1. the gas-phase reaction SiCl3(NHEt) → SiCl3 + NHEt: a collision-limit estimate on PBE0-D3(BJ) (remark: not checked against measurements) maximum possible log10 k∞ at 200 °C, k∞ in s⁻¹ -26.4, maximum possible log10 k∞ at 300 °C, k∞ in s⁻¹ -18.5, maximum possible log10 k∞ at 400 °C, k∞ in s⁻¹ -12.8
2. gas-phase reaction CdI2 → CdI + I: a collision-limit estimate on r2SCAN-D4//PBE0-D3(BJ) (remark: not checked against measurements) maximum possible log10 k∞ at 200 °C, k∞ in s⁻¹ -13.1, maximum possible log10 k∞ at 300 °C, k∞ in s⁻¹ -7.8, maximum possible log10 k∞ at 400 °C, k∞ in s⁻¹ -4.1
3. gas-phase reaction GaF2(OH) → GaF(OH) + F: a collision-limit estimate on r2SCAN-D4//PBE0-D3(BJ) (remark: not checked against measurements) maximum possible log10 k∞ at 200 °C, k∞ in s⁻¹ -38.0, maximum possible log10 k∞ at 300 °C, k∞ in s⁻¹ -28.4, maximum possible log10 k∞ at 400 °C, k∞ in s⁻¹ -21.7
4. gas-phase reaction SeMe(hmds) → SeMe + hmds, hmds: bis(trimethylsilyl)amido: a collision-limit estimate on r2SCAN-D4//PBE0-D3(BJ) (remark: not checked against measurements) maximum possible log10 k∞ at 200 °C, k∞ in s⁻¹ -6.1, maximum possible log10 k∞ at 300 °C, k∞ in s⁻¹ -1.6, maximum possible log10 k∞ at 400 °C, k∞ in s⁻¹ 1.5
5. gas-phase reaction LaCp3(NMe3) → LaCp3 + NMe3: a collision-limit estimate on PBE0-D3(BJ) (remark: not checked against measurements; at the collision or kT/h limit) maximum possible log10 k∞ at 400 °C, k∞ in s⁻¹ 13.1
6. gas-phase reaction MoO2Cl2(py) → MoO2Cl2 + pyridine, py: pyridine: a collision-limit estimate on PBE0-D3(BJ) (remark: not checked against measurements) maximum possible log10 k∞ at 200 °C, k∞ in s⁻¹ 10.3, maximum possible log10 k∞ at 300 °C, k∞ in s⁻¹ 11.8, maximum possible log10 k∞ at 400 °C, k∞ in s⁻¹ 12.8
7. gas-phase reaction W(CO)5(CNMe) → W(CO)5 + CNMe, CNMe: methyl isocyanide: a collision-limit estimate on r2SCAN-D4//PBE0-D3(BJ) (remark: not checked against measurements) maximum possible log10 k∞ at 200 °C, k∞ in s⁻¹ -5.5, maximum possible log10 k∞ at 300 °C, k∞ in s⁻¹ -1.3, maximum possible log10 k∞ at 400 °C, k∞ in s⁻¹ 1.6
8. gas-phase reaction [ZnHMe]2 → 2 ZnHMe: a collision-limit estimate on CCSD(T)//PBE0-D3(BJ) (remark: not checked against measurements) maximum possible log10 k∞ at 200 °C, k∞ in s⁻¹ 11.7, maximum possible log10 k∞ at 300 °C, k∞ in s⁻¹ 12.6
9. the gas-phase reaction SiMe3(SiH3) → SiMe3 + SiH3: a collision-limit estimate on ωB97M(2)//PBE0-D3(BJ) (remark: not checked against measurements) maximum possible log10 k∞ at 200 °C, k∞ in s⁻¹ -17.9, maximum possible log10 k∞ at 300 °C, k∞ in s⁻¹ -11.6, maximum possible log10 k∞ at 400 °C, k∞ in s⁻¹ -7.2
10. gas-phase reaction Zn(guan)2 → Zn(guan) + guan, guan: N,N'-diisopropyl-2-dimethylamidoguanidinato: a collision-limit estimate on PBE0-D3(BJ) (remark: not checked against measurements) maximum possible log10 k∞ at 200 °C, k∞ in s⁻¹ -18.6, maximum possible log10 k∞ at 300 °C, k∞ in s⁻¹ -11.5, maximum possible log10 k∞ at 400 °C, k∞ in s⁻¹ -6.6
11. gas-phase reaction GeH2(CO) → GeH2 + CO: a collision-limit estimate on r2SCAN-D4//PBE0-D3(BJ) (remark: not checked against measurements) maximum possible log10 k∞ at 200 °C, k∞ in s⁻¹ 4.8, maximum possible log10 k∞ at 300 °C, k∞ in s⁻¹ 6.8, maximum possible log10 k∞ at 400 °C, k∞ in s⁻¹ 8.2
12. gas-phase reaction Ti(C5Me5)I3 → Ti(C5Me5)I2 + I: a collision-limit estimate on ωB97M-V//PBE0-D3(BJ) (remark: not checked against measurements; the functionals disagree widely) maximum possible log10 k∞ at 200 °C, k∞ in s⁻¹ -3.1, maximum possible log10 k∞ at 300 °C, k∞ in s⁻¹ 0.5, maximum possible log10 k∞ at 400 °C, k∞ in s⁻¹ 3.0
13. gas-phase reaction Ir(CO)3(NO) → Ir(CO)3 + NO: a collision-limit estimate on ωB97M-V//PBE0-D3(BJ) (remark: not checked against measurements; unsure, as CCSD(T) disagrees) maximum possible log10 k∞ at 200 °C, k∞ in s⁻¹ 2.2, maximum possible log10 k∞ at 300 °C, k∞ in s⁻¹ 5.2, maximum possible log10 k∞ at 400 °C, k∞ in s⁻¹ 7.3
14. the gas-phase reaction [AlCl2(OMe)]2 → 2 AlCl2(OMe): a collision-limit estimate on ωB97M-V//PBE0-D3(BJ) (remark: not checked against measurements) maximum possible log10 k∞ at 200 °C, k∞ in s⁻¹ -11.1, maximum possible log10 k∞ at 300 °C, k∞ in s⁻¹ -5.5, maximum possible log10 k∞ at 400 °C, k∞ in s⁻¹ -1.6
15. gas-phase reaction AlMe3(NH3) → AlMe3 + NH3: a collision-limit estimate on ωB97M-V//PBE0-D3(BJ) (remark: not checked against measurements) maximum possible log10 k∞ at 200 °C, k∞ in s⁻¹ 7.0, maximum possible log10 k∞ at 300 °C, k∞ in s⁻¹ 8.8, maximum possible log10 k∞ at 400 °C, k∞ in s⁻¹ 10.0
16. gas-phase reaction BiHMe2 → BiMe2 + H: a collision-limit estimate on CCSD(T)//PBE0-D3(BJ) (remark: not checked against measurements) maximum possible log10 k∞ at 200 °C, k∞ in s⁻¹ -11.0, maximum possible log10 k∞ at 300 °C, k∞ in s⁻¹ -6.3, maximum possible log10 k∞ at 400 °C, k∞ in s⁻¹ -2.9
17. gas-phase reaction ZrCp2F2 → ZrCp2F + F: a collision-limit estimate on PBE0-D3(BJ) (remark: not checked against measurements) maximum possible log10 k∞ at 200 °C, k∞ in s⁻¹ -44.0, maximum possible log10 k∞ at 300 °C, k∞ in s⁻¹ -33.2, maximum possible log10 k∞ at 400 °C, k∞ in s⁻¹ -25.6
18. gas-phase reaction Hf(NMe2)3(OH) → Hf(NMe2)2(OH) + NMe2: a collision-limit estimate on r2SCAN-D4//PBE0-D3(BJ) (remark: not checked against measurements) maximum possible log10 k∞ at 200 °C, k∞ in s⁻¹ -20.3, maximum possible log10 k∞ at 300 °C, k∞ in s⁻¹ -13.4, maximum possible log10 k∞ at 400 °C, k∞ in s⁻¹ -8.5
19. the gas-phase reaction AsH2(OiPr) → AsH2 + OiPr: a collision-limit estimate on ωB97M-V//PBE0-D3(BJ) (remark: not checked against measurements) maximum possible log10 k∞ at 200 °C, k∞ in s⁻¹ -11.9, maximum possible log10 k∞ at 300 °C, k∞ in s⁻¹ -6.6, maximum possible log10 k∞ at 400 °C, k∞ in s⁻¹ -2.9
20. gas-phase reaction RuI2 → RuI + I: a collision-limit estimate on r2SCAN-D4//PBE0-D3(BJ) (remark: not checked against measurements; spin-orbit coupling is treated only roughly) maximum possible log10 k∞ at 200 °C, k∞ in s⁻¹ -15.5, maximum possible log10 k∞ at 300 °C, k∞ in s⁻¹ -9.9, maximum possible log10 k∞ at 400 °C, k∞ in s⁻¹ -6.0
21. gas-phase reaction PCl2(NiPr2) → PCl2 + NiPr2: a collision-limit estimate on CCSD(T)//PBE0-D3(BJ) (remark: not checked against measurements) maximum possible log10 k∞ at 200 °C, k∞ in s⁻¹ -12.9, maximum possible log10 k∞ at 300 °C, k∞ in s⁻¹ -7.1, maximum possible log10 k∞ at 400 °C, k∞ in s⁻¹ -3.0
22. gas-phase reaction Pt(PF3)2 → Pt(PF3) + PF3: a collision-limit estimate on r2SCAN-D4//PBE0-D3(BJ) (remark: not checked against measurements) maximum possible log10 k∞ at 200 °C, k∞ in s⁻¹ -3.5, maximum possible log10 k∞ at 300 °C, k∞ in s⁻¹ 0.2, maximum possible log10 k∞ at 400 °C, k∞ in s⁻¹ 2.8
23. gas-phase reaction Co(dmamp)3 → Co(dmamp)2 + dmamp, dmamp: 1-dimethylamino-2-methyl-2-propoxo: a collision-limit estimate on r2SCAN-D4//PBE0-D3(BJ) (remark: not checked against measurements; a ground state's spin is unsure) maximum possible log10 k∞ at 200 °C, k∞ in s⁻¹ 3.9, maximum possible log10 k∞ at 300 °C, k∞ in s⁻¹ 6.8, maximum possible log10 k∞ at 400 °C, k∞ in s⁻¹ 8.8
24. gas-phase reaction Co(CO)2(NO)(CNMe) → Co(CO)(NO)(CNMe) + CO, CNMe: methyl isocyanide: a collision-limit estimate on ωB97M-V//PBE0-D3(BJ) (remark: not checked against measurements; the functionals disagree widely; spin-contaminated) maximum possible log10 k∞ at 200 °C, k∞ in s⁻¹ 6.2, maximum possible log10 k∞ at 300 °C, k∞ in s⁻¹ 8.3, maximum possible log10 k∞ at 400 °C, k∞ in s⁻¹ 9.8
25. the gas-phase reaction InH2(OMe) → InH2 + OMe: a collision-limit estimate on CCSD(T)//PBE0-D3(BJ) (remark: not checked against measurements) maximum possible log10 k∞ at 200 °C, k∞ in s⁻¹ -19.0, maximum possible log10 k∞ at 300 °C, k∞ in s⁻¹ -12.6, maximum possible log10 k∞ at 400 °C, k∞ in s⁻¹ -8.1
26. gas-phase reaction AsH2(iBu) → AsH2 + iBu: a collision-limit estimate on ωB97M(2)//PBE0-D3(BJ) (remark: not checked against measurements) maximum possible log10 k∞ at 200 °C, k∞ in s⁻¹ -10.0, maximum possible log10 k∞ at 300 °C, k∞ in s⁻¹ -5.0, maximum possible log10 k∞ at 400 °C, k∞ in s⁻¹ -1.4
27. the gas-phase reaction MoCl5Br → MoCl5 + Br: a collision-limit estimate on r2SCAN-D4//PBE0-D3(BJ) (remark: not checked against measurements) maximum possible log10 k∞ at 200 °C, k∞ in s⁻¹ 5.3, maximum possible log10 k∞ at 300 °C, k∞ in s⁻¹ 7.3, maximum possible log10 k∞ at 400 °C, k∞ in s⁻¹ 8.7
28. the gas-phase reaction CoEt(CO)4 → Co(CO)4 + Et: a collision-limit estimate on CCSD(T)//PBE0-D3(BJ) (remark: not checked against measurements; a large T1 diagnostic) maximum possible log10 k∞ at 200 °C, k∞ in s⁻¹ 0.4, maximum possible log10 k∞ at 300 °C, k∞ in s⁻¹ 3.9, maximum possible log10 k∞ at 400 °C, k∞ in s⁻¹ 6.3
29. gas-phase reaction Zr(NMe2)3(dmp) → Zr(NMe2)3 + dmp, dmp: 3-dimethylaminopropyl: a collision-limit estimate on CCSD(T)//PBE0-D3(BJ) (remark: not checked against measurements) maximum possible log10 k∞ at 200 °C, k∞ in s⁻¹ -16.5, maximum possible log10 k∞ at 300 °C, k∞ in s⁻¹ -9.8, maximum possible log10 k∞ at 400 °C, k∞ in s⁻¹ -5.2
30. gas-phase reaction Ge(OH) → Ge + OH: a collision-limit estimate on PBE0-D3(BJ) (remark: not checked against measurements) maximum possible log10 k∞ at 200 °C, k∞ in s⁻¹ -28.8, maximum possible log10 k∞ at 300 °C, k∞ in s⁻¹ -21.0, maximum possible log10 k∞ at 400 °C, k∞ in s⁻¹ -15.6
31. gas-phase reaction CH2Cl2 → CH2Cl + Cl: a collision-limit estimate on PBE0-D3(BJ) (remark: not checked against measurements) maximum possible log10 k∞ at 200 °C, k∞ in s⁻¹ -18.5, maximum possible log10 k∞ at 300 °C, k∞ in s⁻¹ -12.2, maximum possible log10 k∞ at 400 °C, k∞ in s⁻¹ -7.8
32. gas-phase reaction SnH3(SMe) → SnH3 + SMe: a collision-limit estimate on ωB97M-V//PBE0-D3(BJ) (remark: not checked against measurements) maximum possible log10 k∞ at 200 °C, k∞ in s⁻¹ -13.4, maximum possible log10 k∞ at 300 °C, k∞ in s⁻¹ -8.0, maximum possible log10 k∞ at 400 °C, k∞ in s⁻¹ -4.2